First-principles data

Formula	Symmetry	Functional	Result
monoclinic K₃Ta₂AsS₁₁	Cc	r2SCAN with spin–orbit coupling	valence-band spin splitting 0.00 meV; conduction-band spin splitting Δc 19 meV
monoclinic ScV₂O₆	Cm	r2SCAN+U shifted to the HSE06 gap	RI at 589 nm (along b) 2.25; refractive index at 6° from [001] at a wavelength of 589 nm 2.28; refractive index n for 589 nm light polarised nearly normal to the b–c plane 2.37
tetragonal Hf₄Ir₃Cu	I4/mmm	r²SCAN	ΔHf -0.81 eV per atom
tetragonal Sc₃NiPt₂	P4/mmm	r²SCAN	DOS at the Fermi level (SOC included) 0.61 per eV per atom; cohesive energy Ec including the spin-orbit interaction 5.49 eV per atom